According to rev-vdW-DF2, WHf2S2Se4 (space group #156) has a mass density of 7.633 g/cm³, a mean nearest-neighbour (NN) spacing of 2.574 Å, a unit-cell parameter a of 3.575 Å, a c lattice constant of 18.09 Å and a mean distance between the tungsten site and the 6 closest atoms of 2.536 Å.
According to EAM (force field), PtCo2Fe5 (space group #160) (ε_biax = +4.5% in the (0001) plane) has an atomic volume of 12.3 A^3/atom.
In experiments on In0.2Ga0.8N (alloy, P63mc), the band gap is 2.4 eV (film, 298 K, n-type, corrected for Fermi energy using interpolated electron mass, resonant Raman scattering). At the HSE06 hybrid DFT level, ordered In0.2Ga0.8N (space group #8) shows a computed minimum direct energy gap of 2.260 eV.
According to PET-OMat-S (machine-learned potential), MnPt5Co6 (space group Cmmm) has an isotropic shear modulus μ (Hill approximation) of 133.7 GPa, a VRH-averaged elastic modulus E of 319.5 GPa, a Poisson's ratio νH in the Hill approximation of 0.195, a longitudinal sound speed in the polycrystalline material of 4.800 km/s, a speed of sound (shear waves, polycrystal) of 2.953 km/s and an elastic Debye temperature θD of 418.1 K.
At the mBEEF level, Sr3ZrFeRuO9 (space group P3m1) shows a magnetization M of 0.27 μB per atom.
At the DFT-LDA level, ordered Al0.5Ga0.5 (space group #166) (ε_biax = -1.5% in the (0001) plane) (remark: doubtful: the k-mesh, or the interpolation on it, may be too coarse; without LO-TO splitting) shows a highest-frequency Γ mode without LO–TO splitting of 259 cm⁻¹.
According to GGA-PBEsol, V2LaSi2C (space group #123) has an enthalpy of formation of -0.67 eV atom⁻¹.
According to vdW-DF-C09, PbAg7 (space group #225) has an enthalpy of formation of 0.07 eV atom⁻¹.
At the GGA-PBEsol level, Cd4Pb2Se3Te3 (space group #8) (at 1.5 GPa) shows a unit-cell parameter a of 7.270 Å, a length of lattice vector b of 13.03 Å, a c lattice constant of 8.441 Å, a mass density of 6.732 g/cm³, a mean nearest-neighbour (NN) spacing of 2.737 Å and a min. Se–1NN distance of 2.616 Å.
As measured, unstrained Co3Si (phase not stated) has a band gap of 0 eV (metallic, no gap). According to DFT-LDA, Co3Si (space group #194) (uniaxial strain ε = -1.5% along [1-100]) has a computed electronic band gap of 0.00 eV.
At the mBEEF level, MoGd2O6 (space group #121) shows a hole conductivity effective mass (directional harmonic mean) of 2.302 m_e and a largest local magnetic moment (spin contribution) of 6.826 μ_B.
At the r2SCAN meta-GGA level, Cd3MgSeTe3 (space group #156) ((0001) plane strained biaxially by -3.6%, remaining dimensions unchanged) shows a 50th-percentile optical transition energy of 5.219 eV, a strain-induced change in total energy of 28.90 meV per atom and an avg. in-plane stress (+ = tension) of -3.994 GPa.
According to r2SCAN meta-GGA, Zn6Cd2SeSTe6 (space group #8) has a computed minimum direct energy gap of 1.288 eV.
According to HSE06+D3, C6H18Si2Te (space group C2/c) has a computed electronic band gap of 4.90 eV.
At the PET-MAD-S 1.6 (machine-learned potential) level, V3B4 (space group #71) (under +3% shear between [001] and [010]) shows a strain-induced change in total energy of 5.304 meV per atom and a shear stress component of 6.812 GPa.
At the EAM (force field) level, Pd3Ni (space group #65) shows a B0 of 184 GPa.
At the optB86b-vdW level, InAlAg2O4 (space group #10) shows a hole conductivity effective mass (directional harmonic mean) of 0.741 m_e.
According to r2SCAN meta-GGA, CuPdCo4 (space group #174) (same cell size and shape as Co4NiCu) has a magnetization M of 1.26 μB per atom.
According to PBEsol+DMFT, CrTi4S4 (space group #87) (same cell size and shape as V4CrS4) has a maximum long-time d-shell magnetic moment in the paramagnetic phase of 0.131 μ_B, a largest instantaneous d-shell moment m_inst of 1.688 μ_B and a mass enhancement m*/m of 1.159.
According to TASK, SnIn4Au2 (space group #107) (uniaxial strain ε = -3.6% along [001]) has a computed electronic band gap of 0.00 eV.
According to HSE06 hybrid DFT, SnBaF6 (space group #225) (ε_biax = +0.8% in the (111) plane) has a computed minimum direct energy gap of 8.119 eV, a strain-induced change in total energy of 0.170 meV per atom and an avg. in-plane stress (+ = tension) of 0.219 GPa.
At the r2SCAN meta-GGA level, Zn7MgS4Se4 (space group #156) shows an effective mass of electrons of 0.18 m_e.
According to GGA-PBEsol, Ti3Nb3Pb2 (space group R32) has an optical reflectivity at a wavelength of 589 nm of 56.32 %, an extinction coefficient k at 589 nm of 3.417, a refractive index at 193 nm of 1.731 and an extinction coefficient k at 193 nm of 2.477.
According to SevenNet-l3i5 (machine-learned potential), ZnMg2CdS4 (space group #156) (P3m1 ordering, 10% unlike pairs) has a relative energy vs. the P3m1 ordering with 20% heteroatomic pairs of -0.135 meV per atom.
According to PET-OMat-S (machine-learned potential), Al2GaCr (space group #139) has an isotropic shear modulus μ (Hill approximation) of 75.64 GPa, a VRH-averaged elastic modulus E of 184.4 GPa, a Poisson's ratio νH in the Hill approximation of 0.219, a longitudinal sound speed in the polycrystalline material of 6.456 km/s, a speed of sound (shear waves, polycrystal) of 3.874 km/s and an elastic Debye temperature θD of 523.6 K.
According to GGA-PBEsol, Cu3Au-type Cu3Pt (ε_biax = -1% in the (110) plane) (remark: doubtful) has an average Fermi velocity of 5.046 10⁵ m/s.
At the vdW-DF2 level, Pt2PuSi2 (space group #129) (ε_biax = +0.5% in the (001) plane) (remark: not the ground state) shows a density of states within about 0.2 eV of the Fermi energy of 1.526 states/eV per atom, a spin polarization P close to the Fermi level of 67.96 % and a largest local magnetic moment (spin contribution) of 5.074 μ_B.
According to r2SCAN meta-GGA, Al4Cu2Rh (space group #65) (ε_biax = -1% in the (001) plane) has a longest Cu–neighbour distance in the first coordination sphere of 3.015 Å and a strain along the (001) plane normal of 0.826 %.
According to GGA-PBEsol, MnCo2Ni9 (space group P4/mmm) (at 4 GPa) has a B0 of 240 GPa.
At the vdW-DF-cx level, SnNi3Y2Ge4 (space group #115) (same cell size and shape as Y2Ni3AlGe4) shows a density of states within about 0.2 eV of the Fermi energy of 0.315 states/eV per atom.
At the GGA-PBEsol level, Fe2Co5Ni (space group I4/mmm) (-2% uniaxial strain along [001]) shows an atomic volume of 10.5 A^3/atom.
According to GGA-PBEsol, VTaHf2Si4 (space group #25) has an atomic volume of 15.5 A^3/atom.